Simulation summary

[evGW0@r2SCAN] rhombohedral CsRbHCl (space group R3m, No. 160), (0001)-plane biaxial strain: +1.6%: computed energy gap = 6.16 eV
[DFT-HSE06] monoclinic Na2Li2Zn2Se3S (space group Cm, No. 8): computed energy gap = 2.15 eV
[AM05] CoMoN2 (space group P63/mmc), on the lattice of CdMoN2: computed energy gap = 0.00 eV
[DFT-r2SCAN] monoclinic Ta2AgPd3 (space group Pm, No. 6): computed energy gap = 0.00 eV